Computed values

crystal  symmetry  case  functional  remark  atomic spin population (Voronoi partitioning) [electrons]
m-HfO2  -  Sn_Hf-N_i pair, charge +2, spin 1/2, about C1 symmetry, nucleus: Hf with 7 O at 2.02 to 2.26 Å and 1 N at 2.94 Å, 2.94 Å from the atom with the most spin  DD-PBE0 on HSE06 geometries  -  0.006
4H-SiC  P63mc  interstitial Mo, 4H polytype, charge +3, spin 3/2, about C3v symmetry, nucleus: Si with 4 C at 1.88 to 1.91 Å, 3.69 Å from the atom with the most spin, mean of 3 alike  r2SCAN on HSE06 geometries  the ground state is unsure  0.012